Calculated properties

SiOCH, modeled as methylated amorphous SiO2 with 2.8 Si-CH3 and 1.4 OH per nm², reaction O-H* + Ru(dmbd)(CO)3 → O-Ru(CO)3(dmbd·H)* (Ru(dmbd)(CO)3 = tricarbonyl(2,3-dimethylbutadiene)ruthenium) at a full inhibitor layer of bis(dimethylamino)dimethylsilane (bound by SiMe2(NMe2)2 + H* → SiC4H12N* + C2H7N; 0.7 per nm²), 10 Pa gas pressure, 1.45 nm² cell
functional: transition-state theory on ωB97M-V//r²SCAN+rVV10
remark: not checked against measurements; one patch of a glass that a learned potential made; the product can fall back, so it assumes a further step that takes 1 s; the slab may have a lower form; with estimated vibrations
log10(net TOF / s⁻¹) at 150 °C, without competing reactions: -38.6
log10(net TOF / s⁻¹) at 250 °C, without competing reactions: -34.2
log10(net TOF / s⁻¹) at 350 °C, without competing reactions: -31.1

a-Al2O3 slab with 7.2 surface OH per nm², reaction [C6H6N]* + MoO2Cl2 → Cl* + [C6H6N]MoO2Cl at a full inhibitor layer of aniline (bound by aniline + OH* → C6H6N* + H2O; 4.5 per nm²), 10 Pa gas pressure, 1.11 nm² cell
functional: transition-state theory on optB88-vdW//r²SCAN+rVV10
remark: not checked against measurements; from a constrained structure, not a true saddle; one patch of a glass that a learned potential made; the constraint may raise the top; the slab has a lower form; with estimated vibrations
log10(net TOF / s⁻¹) at 250 °C, without competing reactions: -11.6
log10(net TOF / s⁻¹) at 400 °C, without competing reactions: -9.1
log10(net TOF / s⁻¹) at 550 °C, without competing reactions: -7.4

(0001) surface of β-Si3N4 with 6.0 OH and 6.0 NH groups per square nanometre, reaction O-[C3H9Si]* + HfCl4 → O-HfCl3* + [C3H9Si]Cl at a full inhibitor layer of (dimethylamino)trimethylsilane (bound by SiMe3(NMe2) + H* → SiC3H9* + C2H7N; 2.0 per nm²), less one molecule per cell,, 10 Pa gas pressure, 1.50 nm² cell
functional: transition-state theory on optB88-vdW//r²SCAN+rVV10
remark: not checked against measurements; the slab has a lower form; with estimated vibrations
log10(net TOF / s⁻¹) at 150 °C, without competing reactions: -28.5
log10(net TOF / s⁻¹) at 250 °C, without competing reactions: -20.5
log10(net TOF / s⁻¹) at 350 °C, without competing reactions: -15.2

bare TiN(100), reaction [C2H3O2]* + Ru(tmm)(CO)3 → [C2H3O2]Ru(tmm)(CO)2* + CO (Ru(tmm)(CO)3 = tricarbonyl(trimethylenemethane)ruthenium) at a full inhibitor layer of acetic acid (bound by AcOH → C2H3O2* + ½ H2; 5.6 per nm²), less one molecule per cell,, 1.78 nm² cell, gas at 10 Pa
functional: transition-state theory on r²SCAN+rVV10
remark: not checked against measurements; an upper limit; from a constrained structure, not a true saddle; other bonds change too; the final products' energy is unknown; the true top may be higher; with estimated vibrations
log10(net TOF / s⁻¹) at 150 °C, without competing reactions: -11.0
log10(net TOF / s⁻¹) at 250 °C, without competing reactions: -9.0
log10(net TOF / s⁻¹) at 350 °C, without competing reactions: -7.6

bare (0001) face of ruthenium, reaction RuO4 → RuO3* + O* at a full inhibitor layer of isopropanol (bound by iPrOH → C3H7O* + ½ H2; 3.8 per nm²), less one molecule per cell,, 10 Pa gas pressure, 1.57 nm² cell
functional: transition-state theory on optB88-vdW//r²SCAN+rVV10
remark: not checked against measurements; an unconfirmed saddle; its electronic state is in doubt; with estimated vibrations
log10(net TOF / s⁻¹) at 150 °C, without competing reactions: 4.3
log10(net TOF / s⁻¹) at 250 °C, without competing reactions: 4.2
log10(net TOF / s⁻¹) at 350 °C, without competing reactions: 4.2

bare (110) face of tungsten, reaction Mo(NtBu)2(NMe2)2 → Mo(NtBu)(NMe2)2* + NtBu* (Mo(NtBu)2(NMe2)2 = bis(tert-butylimido)bis(dimethylamido)molybdenum) at a full inhibitor layer of pyridine (bound by pyridine → C5H4N* + ½ H2; 4.7 per nm²), 10 Pa gas pressure, 1.48 nm² cell
functional: transition-state theory on r²SCAN+rVV10
remark: not checked against measurements; a surface atom is drawn up, over an unknown barrier; from a constrained structure, not a true saddle; the final products' energy is unknown; with estimated vibrations
log10(net TOF / s⁻¹) at 150 °C, without competing reactions: -73.5
log10(net TOF / s⁻¹) at 250 °C, without competing reactions: -60.7
log10(net TOF / s⁻¹) at 350 °C, without competing reactions: -52.0

bare (111) face of copper, reaction SiH2I2 → SiH2I* + I*, 10 Pa gas pressure, 0.88 nm² cell
functional: transition-state theory on optB88-vdW//r²SCAN+rVV10
remark: r2SCAN+rVV10 missed its lab check on sticking probabilities; an upper limit; no saddle was found; the adsorbed molecule has a nearly broken bond
log10(net TOF / s⁻¹) at 150 °C, without competing reactions: 4.2
log10(net TOF / s⁻¹) at 250 °C, without competing reactions: 4.1
log10(net TOF / s⁻¹) at 350 °C, without competing reactions: 3.2
log10(net TOF / s⁻¹) at 450 °C, without competing reactions: 1.1

amorphous HfO2 with 6.7 OH per nm², reaction [C6H13S]* + HfCp(NMe2)3 → NMe2* + [C6H13S]Hf(C5H5)(NMe2)2 (HfCp(NMe2)3 = (cyclopentadienyl)tris(dimethylamido)hafnium) at a full inhibitor layer of hexanethiol (bound by HexSH + OH* → C6H13S* + H2O; 4.2 per nm²), less one molecule per cell,, 1.19 nm² cell, gas at 10 Pa
functional: transition-state theory on ωB97M-V//r²SCAN+rVV10
remark: not checked against measurements; from a constrained structure, not a true saddle; one patch of a glass that a learned potential made; with estimated vibrations
log10(net TOF / s⁻¹) at 150 °C, without competing reactions: -11.5
log10(net TOF / s⁻¹) at 250 °C, without competing reactions: -10.7
log10(net TOF / s⁻¹) at 350 °C, without competing reactions: -10.1